Computed values

Calculations on Ca3Ag2 (P4/mbm, tetragonal) with r2SCAN meta-GGA yield a reflectivity (450 nm) of 67 %, a reflectivity (550 nm) of 72 %, a reflectivity (633 nm) of 76 % and a reflectivity (650 nm) of 77 %.
Calculations on SrRhPt (Imma, orthorhombic) with r2SCAN meta-GGA yield a reflectivity (450 nm) of 53 %, a reflectivity (550 nm) of 65 %, a reflectivity (633 nm) of 65 % and a reflectivity (650 nm) of 66 %.